Calculated properties

Crystal  Symmetry  System  Theory  Remark  Result  observed
Bi-II  -  -  r2SCAN+rVV10  -  theoretical E_g 0.00 eV  Bi (phase not stated): band gap = 0.8 eV (monolayer, planar honeycomb bonded to SiC(0001), topologically nontrivial gap)
Ni5O6  C2/m  -  r2SCAN  -  formation energy per atom -1.10 eV per atom  -
Ge7Y3  Cmmm  -  r2SCAN  -  K_0 79 GPa  -
NbTi2Zn(101) surface  I4/mmm  -  r2SCAN  -  work function φ 3.81 eV  -
As2Ti3Zr  I4mm  -  PBEsol+DMFT at 600 K with a fixed double counting, paramagnetic  -  band gap of the paramagnetic state from DMFT 0.0 eV; DMFT mass enhancement 1.25; Sommerfeld constant per formula unit calculated within DMFT 10.5 mJ/(mol K²); maximum root-mean-square z component of the instantaneous local moment in DMFT 1.66 μ_B; maximum persistent local moment μ_loc (one Cartesian component, paramagnetic DMFT) 0.20 μ_B  -
B2Fe5Si(103) surface  I4/mcm  -  r2SCAN  -  E_surf 2.48 J/m2  -
Ag2CuTaTe4(001) surface  P-42m  -  r2SCAN+rVV10  -  E_surf 0.48 J/m2  -
HgNO3  P21  -  r2SCAN+rVV10  -  total magnetic moment per atom 0.00 μB per atom  -
As2Cu2KLa  P-3m1  -  r2SCAN  -  theoretical density 5.43 g/cc; formation energy with respect to competing phases -10 meV/atom; cohesive energy of the solid 3.87 eV per atom; density of states at the Fermi energy 0.11 per eV per atom  -
CaAl2Se2S2  Ama2  (100) surface  r2SCAN  -  ionization potential 5.27 eV  -
PbPtZr  F-43m  -  r2SCAN  -  formation energy per atom -0.89 eV per atom  -
Be15Ni2Ta2  R-3m  -  the RPA on the volume (on r2SCAN's orbitals)  -  RPA equilibrium volume 9.01 Å3/atom  -
stannite Cu2BeSnSe4  I-42m  (112) surface  r2SCAN  -  E_surf 0.42 J/m2  -
Zr2Se3S3  Pm  -  r2SCAN+rVV10  -  K_0 40 GPa  -
Tb2BC  C2/m  -  r2SCAN  -  formation energy per atom -0.53 eV per atom  -
BaMgO2  P3121  gap: HSE06  the Bethe-Salpeter equation (on r2SCAN's bands, from HSE06's gap)  -  excitation energy of the lowest bright exciton (using the HSE06 band gap) 4.26 eV  -
SeTe4Zn5  P3m1  -  HSE06, with r2SCAN's spin-orbit correction  -  theoretical absorber band gap in the cell 1.24 eV  -
InO4Ru  P21/c  -  r2SCAN  -  formation energy per atom -1.37 eV per atom  -
LuNbO4  P4/mmm  -  r2SCAN  -  theoretical E_g 1.02 eV  -
AsCa2LaO6  Cmc21  non-spin-polarized  r2SCAN  -  K_0 85 GPa  -
AcO4V  P21/c  -  r2SCAN+U  -  theoretical density 6.34 g/cc; formation energy with respect to competing phases -266 meV/atom  -
Mg3N4W  Pmn21  gap: G0W0, wavelength: 589, thickness: 500  r2SCAN with independent particles and G0W0's gap, where absorption reaches 1 per μm  by direct transitions alone, 0.22 eV above the indirect gap  optical absorption edge taken at α = 1 μm⁻¹ 5.48 eV  -
NiAs-type BaO  P63/mmc  -  r2SCAN  -  formation energy per atom -2.74 eV per atom  BaO (cubic, Fm-3m): formation enthalpy = -558.1 kJ/mol, or -2.892 eV/atom (293 K)
As2Ca2Cd(40-1) surface  Cm  -  r2SCAN+rVV10  may be polar  E_surf 0.90 J/m2  -
Mg2N8Si5(111) surface  Cc  -  r2SCAN+rVV10  may be polar  E_surf 2.48 J/m2  -
monoclinic AlNbO4  -  -  derived from r2SCAN and from AFQMC on cohesion (with the RPA's size correction)  -  AFQMC cohesive energy density 0.567 eV/Å³  -
AgMg2AlSe4  I-42m  -  r2SCAN+rVV10  -  theoretical density 4.12 g/cc; formation energy with respect to competing phases 10 meV/atom; cohesive energy of the solid 3.75 eV per atom  -
antifluorite Li2O(111) surface  -  -  r2SCAN+rVV10  -  ionization potential 4.12 eV  -
STi2Zr  Cmcm  -  PBEsol+DMFT at 600 K with a fixed double counting, paramagnetic  -  band gap of the paramagnetic state from DMFT 0.0 eV; DMFT mass enhancement 1.19; Sommerfeld constant per formula unit calculated within DMFT 7.2 mJ/(mol K²); maximum root-mean-square z component of the instantaneous local moment in DMFT 1.65 μ_B; maximum persistent local moment μ_loc (one Cartesian component, paramagnetic DMFT) 0.16 μ_B  -
B2 RuSc  Pm-3m  -  r2SCAN  -  K_0 152 GPa  -
CrNi2S4  Cm  -  r2SCAN  -  theoretical density 4.55 g/cc; formation energy with respect to competing phases 64 meV/atom; cohesive energy of the solid 4.14 eV per atom; density of states at the Fermi energy 0.29 per eV per atom  -
TaVGa  Imma  -  r2SCAN  -  formation energy per atom -0.28 eV per atom  -